Calculated properties

V2NaKO6 (R-3, #148) | DFT (r2SCAN) | high-frequency relative permittivity 4.32 | frequency of the lowest Γ-point optical mode 75 cm-1 | highest zone-centre vibrational frequency including the LO shift 868 cm-1 | lowest IR-active phonon frequency 116 cm-1 | Δn(0) 2.74
AlNaSi3 (I4mm, #107), wavelength: 300, thickness: 10 | PBEsol, for the best-conducting or the mean polarisation (remark: above a zero of ε1 at 2.40 eV that is too damped to count) | lowest plasmon excitation energy (polarization-averaged or polarized along the best-conducting direction) 14.81 eV